Task: estimate the ωB97M-V//ωB97X-D3(BJ) result for the reactant complex of the gas-phase protolysis Rh(acac)(cod) + HCl → Rh(cod)Cl + Hacac (singlet; Hacac: acetylacetone (enol), acac: acetylacetonate, cod: 1,5-cyclooctadiene) (remark: not checked against measurements).
Answer: ΔH_298 with respect to the isolated reactants -30.0 kJ/mol

Q: What does DFT (LDA) give for Hf-doped rutile TiO₂ (1 Hf replacing Ti in 8 formula units) ((001)-oriented film under -2% biaxial strain, space group C2/m, axes of the ideal rutile cell with a ≤ b, single domain, 0 K, constant strain) (remark: the same calculation in r2SCAN+rVV10 missed its lab check; undoped rutile TiO2 comes out much too soft)?
A: The Tr(ε_static)/3 is 202, the out-of-plane static dielectric constant is 232, the static dielectric tensor component ε_aa is 186, the static dielectric constant along b is 186 and the total (ionic + electronic) dielectric constant in the c direction is 232.

Task: estimate the r²SCAN + T-matrix and Boltzmann transport result for Ca(Si) in diamond cubic Si (1E20 defects/cm3, defect charge +1 e, 1 unpaired e⁻, Ca relaxed away from the ideal site, free-carrier scattering not included) (remark: this method missed its lab check on dopants that give free carriers; leaves out scattering by the defect's spin or reorientation; rough, as its spin state depends on the k-points; rough, as an atom is too loosely held to be harmonic; its structure depends on the supercell's size).
Answer: average defect scattering rate of 1 THz phonons from mass contrast alone 0.0049 ns⁻¹, average defect scattering rate of 1.5 THz phonons from mass contrast alone 0.027 ns⁻¹, average defect scattering rate of 2 THz phonons from mass contrast alone 0.10 ns⁻¹, average defect scattering rate of 3 THz phonons from mass contrast alone 0.97 ns⁻¹, average defect scattering rate of 4 THz phonons from mass contrast alone 6.9 ns⁻¹ and average defect scattering rate of 6 THz phonons from mass contrast alone 7.2 ns⁻¹

Task: estimate the r²SCAN-D4//ωB97X-D3(BJ) result for the gas-phase dissociative ionization e⁻ + MoOCl(OEt) → MoOCl⁺ + OEt + 2 e⁻ (remark: not checked against measurements; a structure keeps a stray imaginary mode).
Answer: thermochemical threshold at 0 K 12.38 eV

Q: What does HSE06 on r²SCAN geometries give for an O atom (bonded to 2 In, 1 Ga and 1 Zn at 1.85 to 2.23 Å) in amorphous InGaZnO_x (In/Ga/Zn molar ratio 5/1/3) (defect-free, melt-quenched sample 1) (remark: such values missed their lab check; a learned potential made the glass)?
A: The electric quadrupole coupling constant C_Q of the O-17 nucleus is 3.09 MHz.

Task: estimate the DFT-HSE06 result for Si on O's site in α-Ga2O3 (R-3c) (remark: this charge state isn't settled).
Answer: d_min(Si–O), q = +6 1.78 angstrom, off-center distance of the Si dopant, charge state +6 2.05 angstrom, d_min(Si–O), q = +4 1.75 angstrom, off-center distance of the Si dopant, charge state +4 2.16 angstrom, d_min(Si–O), q = +2 1.70 angstrom and off-center distance of the Si dopant, charge state +2 1.25 angstrom

Q: What does optB88-vdW//rev-vdW-DF2 give for the MoO(OH)F₂ + H → MoOF₂ + H₂O reaction with all species adsorbed on Mo(110) (remark: the same calculation in rev-vdW-DF2 missed its lab check; the saddle is only one stage's, and another may be higher; DFT didn't follow the whole path)?
A: The activation barrier with respect to the separately adsorbed reactants is 1.77 eV.

Q: What does scalar-relativistic LDA give for an isolated pair of neutral Zn and Sr atoms (lowest electronic state found, head-on collision, by centre-of-mass energy) (remark: not checked against measurements)?
A: The closest-approach distance at 1000 eV is 0.604 angstrom and the closest-approach distance at 3000 eV is 0.4209 angstrom.

Task: estimate the scalar-relativistic LDA result for an isolated neutral Te–Pt atom pair (lowest-energy state found, with respect to the isolated atoms) (remark: not checked against measurements).
Answer: interaction energy ΔE_int at 0.9 Å 508.8 eV, interaction energy ΔE_int at 1 Å 320.6 eV and interaction energy ΔE_int at 1.1 Å 204.4 eV

Q: What does RPBE//rev-vdW-DF2 give for the reaction Rh(acac)(CO)2* → Rh(acac)(CO)* + CO* on Rh(111) precovered with 23.5 B per nm² (1.57 nm² cell, acac: acetylacetonate) (remark: the layer has a lower arrangement that the search missed; the surface itself rearranges; the search may have missed a lower arrangement of the layer; only an estimate, as no saddle converged)?
A: The TS energy vs. gas-phase reactant is -0.52 eV and the change in transition-state energy from the clean surface, with both energies relative to the gas is -0.08 eV.

Q: What does CCSD(T) with measured sublimation enthalpies and rev-vdW-DF2's formation energy of the solid give for the reaction IrCp(CO)2(g) + 4 AlH(CH3)2(g) → IrAl(s) + AlCp(g) + 2 Al(CH3)3(g) + 2 CO(g) + H2(g) + 2 CH4(g)?
A: The ΔH_r at 298 K is -3.08 eV.

Task: estimate the r²SCAN+rVV10 result for bare m-HfO₂(001) + 17.1 HF(ads)/nm² in a rearranged geometry (1.05 nm² surface cell) (remark: a rebuilt layer, which a real surface needn't reach).
Answer: pre-modification mean Bader charge of surface Hf that becomes bonded to 3 added F 2.66 e, mean net atomic charge (Bader) after modification, surface Hf with 3 added F neighbors 2.81 e, average initial length of the Hf–O back bonds left unbroken by the modification, for surface Hf atoms that bond to 3 added F 2.151 angstrom and avg. Hf-O back bond length, modified surface, intact bonds, surface Hf with 3 added F 2.130 angstrom

Q: What does optB86b-vdW on r²SCAN geometries give for Rh(Al) in cubic Al₃Sc (Pm3̄m, cubic) (Δμ_i ≤ 0 and vacancy E_f ≥ 0 as the only bounds on the rich limits, no limits from other compounds) (remark: not checked against measurements)?
A: The defect formation energy of dissolved Rh, Al-rich chemical potentials, bulk Rh reference is -1.21 eV and the defect formation energy of dissolved Rh, Sc-rich chemical potentials, bulk Rh reference is -1.85 eV.

Task: estimate the DFT (LDA) result for W-doped m-HfO₂ (space group P21/c), 12.5% W and 6.25% charge-compensating vacancies on the cation sites (σ = 0, single SQS configuration, Hf₂₆W₄O₆₄) (remark: not checked against measurements).
Answer: min(a_pc, b_pc, c_pc) 5.036 angstrom, b_pc (a_pc ≤ b_pc ≤ c_pc) 5.118 angstrom and length of the longest pseudocubic cell edge 5.192 angstrom

Task: estimate the r²SCAN+rVV10 result for the reaction Co* + 2 Cl* + 2 H(Me2amd)(g) → Co vacancy + Co(Me2amd)2(g) + 2 HCl(g) (Me2amd = N,N'-dimethylacetamidinate) at a top Co atom (originally bonded to 5 Cl) on CoCl₂(101̄4) surface (1.49 nm² surface cell) (remark: this method missed its lab check on which materials etch; another spin state is close in energy).
Answer: ΔE_overall per atom removed 3.46 eV

Q: What does DFT-r2SCAN give for an O atom (neighbours Ga at 1.87 Å (which has 5 O), Ga at 1.87 Å (4 O), In at 2.14 Å (6 O); 2.33 Å from the defect) at interstitial H (charge -1; as H on metal; nearest metals In at 1.8 Å, Ga at 1.8 Å, Zn at 2.8 Å, Ga at 3.0 Å and In at 3.1 Å) in amorphous InGaZnO_x (In/Ga/Zn molar ratio 2/3/1) (remark: not checked against measurements; a learned potential made the glass; usually not the lowest form at this charge; without the cell's charged background, about 0.2 eV higher per unit of positive charge; with the core hole its sign may differ)?
A: The initial-state O 1s binding energy relative to the average for oxygen in the defect-free film is -0.57 eV and the O 1s binding energy shift in the initial-state approximation, relative to the same atom without the defect is -0.64 eV.

Task: estimate the scalar-relativistic Hartree-Fock result for an isolated neutral Lu–Bi atom pair (lowest-energy state found, with respect to the isolated atoms) (remark: not checked against measurements).
Answer: interaction energy ΔE_int at 1 Å 345.0 eV and interaction energy ΔE_int at 1.1 Å 224.9 eV

Task: estimate the rev-vdW-DF2 result for dissociation of adsorbed MoCl₃ into MoCl₂* and Cl* on Si-terminated Mo₅Si₃(110) (remark: this method missed its lab check).
Answer: E_a from the adsorbed reactant 0.62 eV

Task: estimate the rev-vdW-DF2//r²SCAN+rVV10 result for the reaction 1/2 Br2(g) → Br(surface) on Br adsorbed on clean Pt(111), coverage 3.7 nm⁻² (0.80 nm² surface cell) (remark: r2SCAN+rVV10 missed its lab check; r2SCAN+rVV10's magnetism here may be an artefact).
Answer: average reaction energy from zero to this coverage -1.45 eV and mean energy of reaction for raising the coverage from 1.2 per nm² to this value -1.40 eV

Q: What does PBE0-D3(BJ) give for gaseous GeMe3(OMe)?
A: The dipole moment of the molecule, μ is 1.57 D, the HOMO eigenvalue is -7.22 eV, the calculated HOMO-LUMO energy gap is 6.93 eV, the zero-point vibrational energy (ZPVE) is 397.9 kJ/mol, the standard molar entropy S°_m(298 K) is 423 J/(mol K) and the harmonic frequency of the strongest IR band is 1130 1/cm.

Q: What does DFT-r2SCAN give for an O atom (bonded to 3 In and 1 Ga; 2.86 Å from the defect) at an O vacancy (charge 0; the missing O was bonded to 1 In and 2 Zn; nearest metals Zn at 1.4 Å, In at 1.7 Å, Zn at 1.8 Å, In at 3.2 Å and Zn at 3.5 Å) in a-InGaZnO₄ (cooling rate 270 K/ps) (remark: not checked against measurements; a learned potential made the glass; the structure isn't a minimum in HSE06; with the core hole its sign may differ)?
A: The initial-state O 1s binding energy relative to the average for oxygen in the defect-free film is -0.23 eV and the O 1s binding energy shift in the initial-state approximation, relative to the same atom without the defect is -0.06 eV.

Task: estimate the LAK on r²SCAN geometries result for a Zn atom (bonded to 4 O; 3.38 Å from the defect) at interstitial H (charge +1; as a hydroxyl; nearest metals Zn at 2.3 Å, Zn at 2.5 Å, In at 2.7 Å, Ga at 2.9 Å and Ga at 3.0 Å) in amorphous InGaZnO_x (In/Ga/Zn molar ratio 2/2/1) (remark: such values missed their lab check; a learned potential made the glass; includes a lasting rearrangement of the glass).
Answer: electric quadrupole interaction constant C_Q(⁶⁷Zn) 18.0 MHz

Task: estimate the scalar-relativistic r²SCAN result for an isolated neutral Mo–Te atom pair (spin treatment: unrestricted, state: lowest found).
Answer: spin-squared expectation value ⟨S²⟩ at 2.4 Å 6.34

Task: estimate the r²SCAN-D4//ωB97X-D3(BJ) result for gaseous GeMe(CF3) (name: methyl(trifluoromethyl)germanium) (remark: not checked against measurements).
Answer: VIE 9.16 eV, adiabatic IP 8.66 eV, VEA 1.38 eV, AEA 1.54 eV and VDE of the anion 1.62 eV

Q: What does rev-vdW-DF2//r²SCAN+rVV10 give for F₂ precursor or reactant on a fluorinated monoclinic ZrO₂(1̄11) surface with 18.0 fluorine atoms per nm² (0.75 intact molecules per nm²) (remark: not checked against measurements; the surface is metastable, as it has a lower form; at best metastable, as a reacted form is lower in r2SCAN+rVV10)?
A: The adsorption energy (negative if bound) is -0.12 eV.

Q: What does PBE0-D3(BJ)//ωB97X-D3(BJ) give for the gas-phase electron-impact dissociative ionization Zr(SiCl₃)Cl₃ + e⁻ → Zr(SiCl₃)Cl₂⁺ (rearranged) + Cl + 2e⁻ (remark: not checked against measurements)?
A: The thermochemical threshold at 0 K is 11.45 eV.

Q: What does transition-state theory with Eckart tunneling on PBE0-D3(BJ)//ωB97X-D3(BJ) give for the gas-phase reaction MoO2Br2 + Si(OOH)(OSiH3)3 → MoO2(OOSi(OSiH3)3)Br + HBr (second reactant: a molecular model of a hydroperoxide; surface modeled: silica) (remark: not checked against measurements; another of the model's groups binds in the highest saddle, which may lie too low)?
A: The log10 of the high-pressure-limit rate constant (cm³ molecule⁻¹ s⁻¹) at 100 °C is -20.6, the log10 of the high-pressure-limit rate constant (cm³ molecule⁻¹ s⁻¹) at 200 °C is -19.8, the log10 of the high-pressure-limit rate constant (cm³ molecule⁻¹ s⁻¹) at 300 °C is -19.3 and the log10 of the high-pressure-limit rate constant (cm³ molecule⁻¹ s⁻¹) at 400 °C is -18.9.

Task: estimate the PBEsol (partly with r²SCAN force constants) + T-matrix and Boltzmann transport result for Ta on B's site in BN (F-43m) (neutral, 2 unpaired electrons) (remark: the same calculation in r2SCAN missed its lab check; leaves out scattering by the defect's spin or reorientation; rough, as a distortion around the defect is nearly unstable; the force constants are rough).
Answer: κ_ph (T = 300 K, n_def = 1 × 10¹⁷ cm⁻³) 866 W/mK, k_L (300 K, defect conc. 1e18 cm⁻³) 846 W/mK, phonon thermal conductivity at room temperature and a defect density of 1 × 10¹⁹ cm⁻³ 702 W/mK, lattice thermal conductivity at room temperature for a defect concentration of 1 × 10²⁰ cm⁻³ 313 W/mK and lattice thermal conductivity at room temperature for a defect concentration of 1 × 10²¹ cm⁻³ 63.2 W/mK

Task: estimate the DFT-HSE06 result for Beᵢ in wurtzite ZnO (P6₃mc, hexagonal) (lowest-energy structure on the migration pathway) (remark: not checked against measurements).
Answer: algebraically smallest eigenvalue of P_ij, the elastic dipole tensor, in the +2 charge state with E_F at the valence-band edge (positive if the crystal expands) 11.8 eV, intermediate principal value of the force dipole tensor (elastic dipole, positive for dilation of the crystal) in the +2 charge state, E_F at the valence band top 11.8 eV and maximum principal elastic dipole, charge +2, E_F − E_VBM = 0 (positive for expansion) 13.6 eV

Task: estimate the DFT-r2SCAN result for an In atom (bonded to 6 O at 2.09 to 2.27 Å) in indium gallium oxide (amorphous, 1 In per 1 Ga) (defect-free, melt-quenched sample 3) (remark: such values missed their lab check, which had only other elements; a learned potential made the glass).
Answer: ¹¹⁵In NMR quadrupolar coupling parameter C_Q 188 MHz and η (EFG) 0.38

Task: estimate the ωB97X-D3(BJ) result for gaseous NiCl(NH2)⁻ (doublet, anion of: amidochloronickel).
Answer: Ni–Cl interatomic distance 2.174 angstrom, Ni–N interatomic distance 1.828 angstrom and Cl–Ni–N angle 180 deg

Task: estimate the DFT-r2SCAN result for oxygen interstitial at the Σ75 asymmetric grain boundary (3 4̄ 0)/(2 1̄1 10) in face-centered cubic copper, misorientation angle 52.2° (ML-potential energy ranking 87 of 96 (1 = lowest energy), solute loading 1.04 atoms per nm²).
Answer: shortest O–Cu interatomic distance 1.94 angstrom, Bader charge of the O solute -1.16 e and atomic volume of the O solute (Voronoi) 7.9 Å3